Computed values

Task: estimate the r²SCAN result for the dilute limit of Cu doping in TaTi2C2N in P63/mmc, No. 194.
Answer: Cu solution energy E_sol 3.12 eV, enthalpy of dissolution per Cu atom at saturation 3.12 eV, volume change per Cu solute atom 0.7 Å³ and heat of solution at saturation minus that from the element 0.00 eV

Q: What does r²SCAN give for the dilute limit of Cu doping in Nb2C in Pbcn, No. 60?
A: The Cu solution energy E_sol is 2.63 eV, the enthalpy of dissolution per Cu atom at saturation is 2.63 eV, the volume change per Cu solute atom is -3.9 Å³ and the heat of solution at saturation minus that from the element is 0.00 eV.

Q: What does r²SCAN give for a dilute Cu solute in Hf2ZrNbWC5 in P63mc?
A: The Cu solution energy E_sol is 2.98 eV, the enthalpy of dissolution per Cu atom at saturation is 2.98 eV, the volume change per Cu solute atom is 10.1 Å³ and the heat of solution at saturation minus that from the element is 0.00 eV.

Task: estimate the r²SCAN result for the dilute limit of Cu doping in Ta3Hf3C5 in Cm, No. 8.
Answer: Cu solution energy E_sol 3.39 eV, enthalpy of dissolution per Cu atom at saturation 3.39 eV, volume change per Cu solute atom -1.6 Å³ and heat of solution at saturation minus that from the element 0.00 eV

Task: estimate the r²SCAN result for the dilute limit of Cu doping in Ti4Sc4N7 in R3m, No. 160.
Answer: Cu solution energy E_sol 3.21 eV, enthalpy of dissolution per Cu atom at saturation 3.28 eV, volume change per Cu solute atom 11.8 Å³ and heat of solution at saturation minus that from the element 0.07 eV

Q: What does r²SCAN give for a dilute Cu solute in Ti3N2 in Fddd?
A: The Cu solution energy E_sol is 2.74 eV, the enthalpy of dissolution per Cu atom at saturation is 2.76 eV, the volume change per Cu solute atom is 0.4 Å³ and the heat of solution at saturation minus that from the element is 0.02 eV.

Task: estimate the r²SCAN result for the dilute limit of Cu doping in W4Ti3C7 in R3, No. 146.
Answer: Cu solution energy E_sol 1.92 eV, enthalpy of dissolution per Cu atom at saturation 1.92 eV, volume change per Cu solute atom 8.7 Å³ and heat of solution at saturation minus that from the element 0.00 eV

Q: What does r²SCAN give for the dilute limit of Cu doping in Ti4MgN5 in Immm, No. 71?
A: The Cu solution energy E_sol is 1.99 eV, the enthalpy of dissolution per Cu atom at saturation is 1.99 eV, the volume change per Cu solute atom is 0.9 Å³ and the heat of solution at saturation minus that from the element is 0.00 eV.

Q: What does r²SCAN give for the dilute limit of Cu doping in W3Ta in C2/m, No. 12?
A: The Cu solution energy E_sol is 1.87 eV, the enthalpy of dissolution per Cu atom at saturation is 1.87 eV, the volume change per Cu solute atom is -2.1 Å³ and the heat of solution at saturation minus that from the element is 0.00 eV.

Q: What does r²SCAN give for the dilute limit of Cu doping in TaTiC in F-43m, No. 216?
A: The Cu solution energy E_sol is 2.00 eV, the enthalpy of dissolution per Cu atom at saturation is 2.18 eV, the volume change per Cu solute atom is -2.8 Å³ and the heat of solution at saturation minus that from the element is 0.18 eV.

Q: What does PBEsol give for a dilute Cu solute in V3C2 in R-3c?
A: The Cu solution energy E_sol is 2.74 eV, the enthalpy of dissolution per Cu atom at saturation is 2.74 eV, the volume change per Cu solute atom is 0.4 Å³ and the heat of solution at saturation minus that from the element is 0.00 eV.

Task: estimate the r²SCAN result for the dilute limit of Cu doping in NiCo2Fe in P4/mmm, No. 123.
Answer: Cu solution energy E_sol 0.32 eV, enthalpy of dissolution per Cu atom at saturation 0.32 eV, volume change per Cu solute atom 1.1 Å³ and heat of solution at saturation minus that from the element 0.00 eV

Task: estimate the r²SCAN result for the dilute limit of Cu doping in AlCo14 in P42/mnm, No. 136.
Answer: Cu solution energy E_sol -0.13 eV, enthalpy of dissolution per Cu atom at saturation -0.13 eV, volume change per Cu solute atom -1.3 Å³ and heat of solution at saturation minus that from the element 0.00 eV

Task: estimate the r²SCAN result for a dilute Cu solute in Ti8C3N4 in P4332.
Answer: Cu solution energy E_sol 3.36 eV, enthalpy of dissolution per Cu atom at saturation 3.36 eV, volume change per Cu solute atom 0.0 Å³ and heat of solution at saturation minus that from the element 0.00 eV

Q: What does r²SCAN give for a dilute Cu solute in AlB2-type HfB2 in P6/mmm?
A: The Cu solution energy E_sol is 0.87 eV, the enthalpy of dissolution per Cu atom at saturation is 1.14 eV, the volume change per Cu solute atom is 9.3 Å³ and the heat of solution at saturation minus that from the element is 0.27 eV.

Task: estimate the r²SCAN result for the dilute limit of Cu doping in Re4TaC3 in P-6m2, No. 187.
Answer: Cu solution energy E_sol 1.45 eV, enthalpy of dissolution per Cu atom at saturation 1.45 eV, volume change per Cu solute atom -3.8 Å³ and heat of solution at saturation minus that from the element 0.00 eV

Q: What does r²SCAN give for a dilute Cu solute in YB2C2 in Pbam?
A: The Cu solution energy E_sol is 1.86 eV, the enthalpy of dissolution per Cu atom at saturation is 1.86 eV, the volume change per Cu solute atom is -2.5 Å³ and the heat of solution at saturation minus that from the element is 0.00 eV.

Task: estimate the r²SCAN result for a dilute Cu solute in Ta4CN3 in P-6m2.
Answer: Cu solution energy E_sol 2.13 eV, enthalpy of dissolution per Cu atom at saturation 2.13 eV, volume change per Cu solute atom -1.5 Å³ and heat of solution at saturation minus that from the element 0.00 eV

Q: What does r²SCAN give for the dilute limit of Cu doping in CoLuC in P42/mmc, No. 131?
A: The Cu solution energy E_sol is 0.31 eV, the enthalpy of dissolution per Cu atom at saturation is 0.45 eV, the volume change per Cu solute atom is 1.6 Å³ and the heat of solution at saturation minus that from the element is 0.15 eV.

Task: estimate the r²SCAN result for a dilute Cu solute in Ta4GaC3 in P63/mmc.
Answer: Cu solution energy E_sol 0.17 eV, enthalpy of dissolution per Cu atom at saturation 0.22 eV, volume change per Cu solute atom -1.3 Å³ and heat of solution at saturation minus that from the element 0.05 eV

Task: estimate the r²SCAN result for the dilute limit of Cu doping in NbTaC in P21/m, No. 11.
Answer: Cu solution energy E_sol 2.84 eV, enthalpy of dissolution per Cu atom at saturation 2.84 eV, volume change per Cu solute atom -3.4 Å³ and heat of solution at saturation minus that from the element 0.00 eV

Task: estimate the r²SCAN result for the dilute limit of Cu doping in TaTi3C4 in I4/mmm, No. 139.
Answer: Cu solution energy E_sol 2.07 eV, enthalpy of dissolution per Cu atom at saturation 2.07 eV, volume change per Cu solute atom 8.6 Å³ and heat of solution at saturation minus that from the element 0.00 eV

Q: What does r²SCAN give for the dilute limit of Cu doping in Re4WC3 in P63/mmc, No. 194?
A: The Cu solution energy E_sol is 2.09 eV, the enthalpy of dissolution per Cu atom at saturation is 2.09 eV, the volume change per Cu solute atom is -1.3 Å³ and the heat of solution at saturation minus that from the element is 0.00 eV.

Task: estimate the r²SCAN result for a dilute Cu solute in HfTiCN in R3m.
Answer: Cu solution energy E_sol 2.20 eV, enthalpy of dissolution per Cu atom at saturation 2.20 eV, volume change per Cu solute atom -1.6 Å³ and heat of solution at saturation minus that from the element 0.00 eV

Q: What does r²SCAN give for the dilute limit of Cu doping in TaHfB2C in R-3m, No. 166?
A: The Cu solution energy E_sol is 1.39 eV, the enthalpy of dissolution per Cu atom at saturation is 1.39 eV, the volume change per Cu solute atom is 8.4 Å³ and the heat of solution at saturation minus that from the element is 0.00 eV.

Task: estimate the r²SCAN result for the dilute limit of Cu doping in Mo2W2Ta in P4/nmm, No. 129.
Answer: Cu solution energy E_sol 1.78 eV, enthalpy of dissolution per Cu atom at saturation 1.78 eV, volume change per Cu solute atom -4.9 Å³ and heat of solution at saturation minus that from the element 0.00 eV

Task: estimate the r²SCAN result for the dilute limit of Cu doping in TiZr4N in C2/c, No. 15.
Answer: Cu solution energy E_sol 1.60 eV, enthalpy of dissolution per Cu atom at saturation 2.19 eV, volume change per Cu solute atom -9.8 Å³ and heat of solution at saturation minus that from the element 0.59 eV

Task: estimate the r²SCAN result for the dilute limit of Cu doping in Al4Nb4Si4C11 in R-3m, No. 166.
Answer: Cu solution energy E_sol 2.10 eV, enthalpy of dissolution per Cu atom at saturation 2.26 eV, volume change per Cu solute atom -0.7 Å³ and heat of solution at saturation minus that from the element 0.16 eV

Task: estimate the r²SCAN result for the dilute limit of Cu doping in Nb2TaN3 in P-6m2, No. 187.
Answer: Cu solution energy E_sol 2.46 eV, enthalpy of dissolution per Cu atom at saturation 2.46 eV, volume change per Cu solute atom -2.1 Å³ and heat of solution at saturation minus that from the element 0.00 eV

Task: estimate the r²SCAN result for the dilute limit of Cu doping in MoW2N3 in P4/mmm, No. 123.
Answer: Cu solution energy E_sol 2.07 eV, enthalpy of dissolution per Cu atom at saturation 2.07 eV, volume change per Cu solute atom 6.3 Å³ and heat of solution at saturation minus that from the element 0.00 eV

Task: estimate the r²SCAN result for the dilute limit of Cu doping in CrWNb3SiB2 in Fmm2, No. 42.
Answer: Cu solution energy E_sol 1.20 eV, enthalpy of dissolution per Cu atom at saturation 1.31 eV, volume change per Cu solute atom 0.1 Å³ and heat of solution at saturation minus that from the element 0.11 eV

Task: estimate the r²SCAN result for the dilute limit of Cu doping in Ti2C in I41/amd, No. 141.
Answer: Cu solution energy E_sol 2.35 eV, enthalpy of dissolution per Cu atom at saturation 2.70 eV, volume change per Cu solute atom 10.1 Å³ and heat of solution at saturation minus that from the element 0.35 eV